crystal; system; theory; remark; transition-state energy relative to the separately adsorbed reactants [eV]
the reaction Ir(MeCp)(chd)* + O* → Ir(cyclo[C(CH2)CHCHCHCH])(chd)* + OH* on Ir(211) precovered with 7.7 O per nm²; 1.82 nm² cell, chd: 1,3-cyclohexadiene; rev-vdW-DF2; "this method missed its lab check on clean surfaces' barriers; an adsorbate's ring lies on the surface, and has nearly left its metal; an adsorbed state may be short-lived; the barrier may be too low, as DFT didn't follow the whole path"; 0.78